DFT results

Task: estimate the r²SCAN+rVV10 result for hexagonal 2H-WS2 (P63/mmc) with W sites 4.17% occupied by Tc (7.7×10²⁰ dopants/cm³) (bulk layered crystal, periodic array of neutral dopants, at the undoped r2SCAN+rVV10 lattice, site symmetry mm2) (remark: not checked against measurements; another form is close in energy, and other methods may prefer it).
Answer: mean nearest-neighbour distance of technetium 2.393 Å, min. NN distance of Tc 2.361 Å, maximum nearest-neighbor (NN) distance d_max of Tc 2.409 Å, Tc off-center displacement 0.13 Å, magnetic moment per dopant atom 0.99 μB and average nearest-neighbor distance of the replaced atom in the undoped crystal 2.409 Å